AlCuNiZr [P-6m2], Na at the Zr position (8-fold site), 1/8 substitution / BEEF-vdW (remark: doubtful: it includes the strain energy of another functional's geometry) / energy of substitution: 2.2 eV
WMo2Ge6 [Immm], (010) surface, 16.4 Å film / HSEsol / DOS near EF (about ±0.2 eV): 0.248 states/eV per atom
RbCrSe2 [R-3m] / LAK / largest local magnetic moment (spin contribution): 3.198 Bohr magnetons
CdCl5Cs3 [I4/mcm], neutral Cs self-interstitial, 36 atoms per supercell, pure elements as reference / AM05 (remark: doubtful: it includes the strain energy of another functional's geometry) / defect formation enthalpy ΔHf: 0.2 eV
Ir2MgO6 [P42/mnm] / MACE-MPA-0 (machine-learned potential) / C44: 76.89 GPa / VRH Poisson's ratio: 0.342
cadmium oxide(1 1 0) slab [I4/mcm], 10.8 Å slab / N12-SX / calculated bandgap energy: 1.2 eV; vs expt.: bulk CdO (Fm-3m): optical gap 2.5 eV
CdPb2S3 [Imm2], Se at the S position (4-fold site), 1/15 substitution / DFT-HSE06 / calculated largest eigenvalue gap in the neighborhood of the Fermi level: 1.146 eV / calculated energy gap between occupied and unoccupied states: 1.146 eV
PbS2Sn(0 1 0) slab [C2/m], 12.3 Å slab / r²SCAN+SOC (remark: doubtful: the cells may differ in a second way, such as a distortion that only some of them made, so their differences needn't come from the stated change) / ionization potential (IP): 4.6 eV
TiTaCr4 [F-43m], Zr substituting for Ti, 1 in 4 / r²SCAN+rVV10 / DOS near EF (about ±0.4 eV): 0.673 states/eV per atom
Ag2Au5(1 1 0) slab [C2/c], 9.3 Å slab / SG4 / work function: 4.9 eV
ClGdO3Se(0 1 0) slab [Pnma], 3.5 Å slab / HISS / calculated bandgap energy: 6.6 eV
Sc5Co [C2/m] / HSEsol / DOS near EF (about ±0.2 eV): 0.881 states/eV per atom